First-principles data

Crystal, System, Theory, Remark, Result
clean Si(111)-2×2 with adatoms, "band of the antisymmetric Si-H stretch of SiH2 bonded to Cl and Si (one mode per cell) at the reacting site after the step SiH2Cl2(g) → SiH2Cl* + Cl* (at an adatom and the nearest rest atom (bare Si and bare Si)), 1.5 nm² cell", r2SCAN+rVV10, the product may have lower forms, harmonic wavenumber 2215 cm-1; anharmonic wavenumber (Morse estimate) 2137 cm-1; harmonic wavenumber with D in place of H 1602 cm-1
dissociation of adsorbed N2H4 into 2 adsorbed NH2 on Rh(111) with 3.0 preadsorbed CH2CHCH2 per nm², slab area 1.01 × 10⁻¹⁴ cm² per cell, r2SCAN+rVV10//rev-vdW-DF2, the same calculation in rev-vdW-DF2 missed its lab check on clean surfaces' barriers; the slab's lower magnetic state isn't used, "activation barrier from the adsorbed reactant 0.40 eV; reverse activation barrier from the separately adsorbed products 1.99 eV; energy of the transition state less that on the clean surface, both relative to the gas 0.46 eV"
polar orthorhombic ZrO2 (space group 29) with cation-site Al at 6.25% and compensating O vacancies on 1.56% of the O sublattice, "lattice-matched to the polar phase's (001) plane under +1% biaxial strain, own minimum-energy orientation, cation disorder from a single Zr30Al2O63 SQS", DFT-LDA, not checked against measurements, calculated band gap (counting any defect levels) 3.6 eV
"fluorinated monoclinic HfO2(001), with 7.6 bridging F per nm²", "Mo atom (bonded to 2 O and 2 Cl, and to O of the surface) of intact adsorbed MoO2Cl2, coverage 0.95 per nm²", PBEsol ΔSCF on r2SCAN+rVV10 geometries, "its lab check passed, but had no case like this; one of several forms of this termination; the surface is metastable, as it has a lower form; partly dissociated, with a bond stretched by over 18%; its calibration, in a metal, may not carry over; less sure, as electrons probably drifted into a level that the hole pulls down; functionals disagree widely; less sure for a transition metal in a compound", "core-level Mo 3d5/2 binding energy (from the vacuum level of the adsorbate-free surface, calibrated to one measured line) 238.12 eV"
"slab model of the tetragonal HfO2 (101) surface (P42/nmc, free-standing, 6 cation layers)", "indexed on a 3.6 × 3.6 × 5.2 Å cell, bare, doped with 1 Y for Hf and 1 interstitial H per 45 Å² cell, dopants in the outermost cation layer", PBEsol on r2SCAN+rVV10 geometries, the same calculation in r2SCAN+rVV10 missed its lab check; the doped film is only metastable; the doped film is only metastable with the dopants in the middle, segregation energy from the film's middle (negative if favorable) -2.160 eV per Y
transition state in the aqueous cleavage of the Ge-Si bond of Ge(OSiH3)3-SiH3 (a cluster model of SiGe under its native oxide) by HF, "3 further explicit waters, etchant at 1 mol/L, direct path with no adduct; at this point: Ge-F forms, Ge-Si breaks and 4 H transfers", ωB97M-V/SMD//B3LYP-D4, -, Ge-Si Wiberg bond order (bond to the leaving group) 0.43; intrinsic atomic orbital charge on the central Ge 1.53 e; intrinsic atomic orbital charge on the leaving Si 0.54 e; Ge-F Wiberg bond order (forming bond) 0.43
gas-phase reaction Ag(NEt2) → AgH + EtN=CHMe, -, ωB97M(2)//PBE0-D3(BJ), not checked against measurements, reaction enthalpy at 298 K 32.7 kJ/mol
electron-induced heterolytic cleavage CFClI → CClI⁺ + F⁻ in the gas phase, -, CCSD(T)//ωB97X-D3(BJ), not checked against measurements, thermochemical threshold energy at 0 K 9.42 eV
the sublimation 1/4 Ta4F20(s) → TaF5(g), "molecular crystal, space group C2/m, 1 formula unit per primitive cell", rev-vdW-DF2, this method missed its lab check on differences between like compounds, change in zero-point energy on sublimation -3.0 kJ/mol
gaseous C6H5Cl, name: chlorobenzene, r2SCAN-D4//ωB97X-D3(BJ), not checked against measurements; the ion is at best metastable, adiabatic electron affinity (the anion is much stretched) -0.12 eV; anion vertical detachment energy (the anion is much stretched) 2.39 eV
Al(CH3CH(CH2)CH3)2Cp adsorbed on Al-terminated RuAl(100), -, optB88-vdW//rev-vdW-DF2, the same calculation in rev-vdW-DF2 missed its lab check on binding energies, harmonic free energy of adsorption at 10 Pa (200 °C) -0.38 eV; harmonic free energy of adsorption at 10 Pa (300 °C) -0.04 eV; harmonic free energy of adsorption at 10 Pa (400 °C) 0.29 eV
indium-doped wurtzite Al0.67Sc0.33N (8.33% of cation sites), "stress-free, Al28Sc16In4N48 SQS supercell, one configuration", DFT-LDA, not checked against measurements, lattice constant a 3.272 Å; lattice constant c 5.006 Å